Calculated properties

orthorhombic C₄Mo₂NbW (space group Imm2) by MACE-MPA-0 (machine-learned potential) => modulus of rigidity (Hill average) 152.0 GPa, Young's modulus (Voigt–Reuss–Hill average) 404.1 GPa, maximum zone-centre phonon frequency ω_max of the modelled cell 590.2 cm⁻¹, ν_H 0.329, polycrystalline longitudinal sound velocity 7.697 km s⁻¹, transverse acoustic velocity v_T in polycrystalline form 3.882 km s⁻¹